SrPtSn3 in I4mm was studied in PBE, where its calculated density equals 7.86 g/cm^3, its energy above the convex hull of competing phases equals -19 meV atom⁻¹, its cohesive energy of the solid equals 3.93 eV per atom and its electronic DOS g(E_F) equals 0.36 per eV per atom.

Within r2SCAN, RaLuCuSe3 in C2/m is found to have a calculated density of 6.97 g/cm^3, an energy above the convex hull of competing phases of 159 meV atom⁻¹ and a cohesive energy of the solid of 4.48 eV per atom.

PaOClF2 in Pnma was studied in r2SCAN+rVV10, where its calculated density equals 5.54 g/cm^3 and its cohesive energy of the solid equals 6.08 eV per atom.

Mo5Ni4As4 in I4/m (no spin) was studied in PBE, where its calculated density equals 9.28 g/cm^3, its cohesive energy of the solid equals 4.96 eV per atom and its electronic DOS g(E_F) equals 0.86 per eV per atom.